First-principles data

Compound & Symmetry & System & Functional & Remark & Result \\
\hline
Nb3Ru & Immm & (100) surface, 9.6 Å film & PET-OMat-S (machine-learned potential) & - & surface energy 2.58 J/m² \\
Ti6CrIr5 & Cmmm, no. 65 & - & PET-OMat-S (machine-learned potential) & - & cell volume per atom 14.8 Å³/atom \\
ordered Cd0.625Zn0.375S & P3m1, no. 156 & In(Cd) defect (site 2 of 5), 1/15 substitution & optB88-vdW & doubtful: it includes the strain energy of another functional's geometry & substitution energy 0.94 eV \\
La3In2 & Immm & (010) surface, 3.7 Å film & HSE06 & - & calculated band-gap energy 0.00 eV \\
Hf4C2AsSe & P-6m2, no. 187 & (11-20) surface plane, 8.5-Å-thick slab & PBEsol & - & vacuum work function 3.81 eV \\
RhCu8 & I4/mmm, no. 139 & Li(Cu) defect (next to 10 Cu and 2 Rh), 1/24 substitution & r²SCAN & - & substitution energy -0.17 eV \\
EuNiSi2 & Cmcm & (001) surface, 4.0 Å film & PBEsol & not the ground state & surface energy 1.52 J/m² \\
TaPd3 & P21/m & - & r²SCAN & - & a-axis lattice constant 4.860 Å; lattice parameter b 5.496 Å; lattice parameter c 9.265 Å \\
Sb4SiSe8 & F-43m, no. 216 & - & HSE06 & - & photon energy at which the absorption coefficient reaches 10 μm⁻¹ 2.028 eV; reflectance R at λ = 589 nm 36.60 %; index of refraction at 589 nm 3.984; extinction coefficient k at 589 nm 0.546; index of refraction at 193 nm 1.480; extinction coefficient k at 193 nm 2.315 \\
Ti8Mn2CoRh5 & I4/mmm, no. 139 & - & PET-OMat-S (machine-learned potential) & - & bulk modulus K 176 GPa \\
Ir2CoAl & P3m1, no. 156 & (11-20) surface plane, 6.8-Å-thick slab & PBEsol & - & electronic DOS in a window of about ±0.2 eV centered on the Fermi energy 1.168 states/eV per atom; spin polarization near EF -23.58 %; largest single-site spin moment (m_max) 1.421 Bohr magnetons \\
W3VS4Se4 & P3m1, no. 156 & Vac(S)^0 defect (site 2 of 4), 36-atom simulation cell, with respect to the elemental phases & PET-OMat-S (machine-learned potential) & doubtful: it includes the strain energy of another functional's geometry & defect formation energy 1.83 eV \\
CaCoGa4 & Pmma, no. 51 & (001) surface plane, 20.3-Å-thick slab & HSE06 & - & vacuum work function 3.16 eV \\
CoNi2Te2 & Ibam, no. 72 & (010) surface plane, 5.2-Å-thick slab & HSE06 & doubtful: it includes the strain energy of another functional's geometry & surface energy 0.41 J/m² \\
MgRh2Si & Fm-3m, no. 225 & - & r²SCAN & - & electronic DOS in a window of about ±0.2 eV centered on the Fermi energy 0.301 states/eV per atom; average band velocity magnitude at EF 4.867 10⁵ m/s \\
Pb2Sn2SSe3 & R-3m, no. 166 & V(S)^0 defect, 32-atom simulation cell & r²SCAN & - & average displacement of first-nearest-neighbor atoms away from the defect site -0.072 Å; maximum host-atom displacement 0.086 Å \\
PtPdV6Si3Ge & Pm, no. 6 & - & PBEsol & - & formation energy per atom -0.44 eV atom⁻¹ \\
Fr2NiHF3 & Fmm2, no. 42 & - & HSE06 & - & formation energy per atom -1.94 eV atom⁻¹ \\
La2CoAuC & P4/mmm & - & HSE06 & - & calculated band-gap energy 0.00 eV \\
BaAu2GaGe & P4/nmm, no. 129 & (100) surface plane, 9.2-Å-thick slab & HSE12s+SOC & - & electronic DOS in a window of about ±0.2 eV centered on the Fermi energy 0.467 states/eV per atom \\
Ti2WMoS8 & Pmm2, no. 25 & - & r2SCAN-L & - & electronic DOS in a window of about ±0.4 eV centered on the Fermi energy 0.537 states/eV per atom \\
RaPdO2 & Cmcm, no. 63 & - & SCAN & - & calculated largest energy gap near the Fermi level 1.075 eV; calculated energy gap between occupied and unoccupied states 1.075 eV \\
MnAsSe4 & C2/m & - & rVV10+SOC & - & calculated band-gap energy 0.00 eV \\
alpha-cristobalite SiO2 & - & Nb(Si) defect, Nb doping level: 25% & HSE06 & doubtful & largest single-site spin moment (m_max) 0.439 Bohr magnetons \\
Rb2PdH4 & P4_2/mnm, no. 136 & (100) surface plane, 5.8-Å-thick slab & BEEF-vdW & - & CBM depth below vacuum 1.85 eV \\
Hf2TaS4Te2 & P3m1, no. 156 & Se(Te) defect (next to 3 Ta), 1/8 substitution & HSE06+D3(BJ) & - & substitution energy -0.65 eV \\
La4Pd2Sn5 & C2/m, no. 12 & (110) surface plane, 4.3-Å-thick slab & PET-OMAD-S (machine-learned potential) & - & surface energy 1.03 J/m² \\
Ti4CoPd & P4/mmm, no. 123 & - & MACE-MPA-0 (machine-learned potential) & doubtful: it relaxed to a cell whose proportions differ from the given one's by over 8% & lowest Γ-point phonon frequency excluding acoustic modes (imaginary reported as negative) 94.45 1/cm \\
BaB2PbO6 & R-3, no. 148 & F(O) defect, 1/24 substitution & PBEsol & - & substitution energy -0.62 eV \\
Au3AgIn5 & I-4m2, no. 119 & (100) surface plane, 6.9-Å-thick slab & PBEsol & - & surface energy 0.72 J/m² \\
HfZrTa2Se8 & C2/m, no. 12 & - & r2SCAN+D3(BJ) & - & mean spacing of neighbouring layers 6.223 Å \\
NiAgCu5 & I4mm, no. 107 & (100) surface plane, 3.9-Å-thick slab & PBEsol & - & mean distance to the closest neighbouring atom 2.429 Å; film thickness measured between the outermost atomic centers 3.126 Å; shortest nearest-neighbor distance 2.227 Å \\